HSE06 gives Rb2AcLaSe4 (P2/m) a calculated largest spacing between adjacent energy levels near the Fermi level of 3.178 eV and a calculated energy of the lowest unoccupied state relative to the highest occupied state of 3.178 eV.
PBEsol+D3(BJ) predicts that the (110) surface of cubic Rb3Bi (Fm-3m) (15.8 Å film) (remark: doubtful: it includes the strain energy of another functional's geometry) has a surface energy γ of 0.37 J/m2.